First-principles data

Q: What does RPBE give for bulk diffusion of H in fcc Cu (remark: the same calculation in r2SCAN missed its lab check)?
A: The migration barrier of the interstitial H is 0.31 eV.

Q: What does PBEsol give for H diffusion along the fcc Al Σ3[11̄0](112) STGB (remark: the same calculation in r2SCAN missed its lab check)?
A: The migration barrier of the interstitial H (along [1-10]) is 0.04 eV and the migration barrier of the interstitial H (along [11-1]) is 0.19 eV.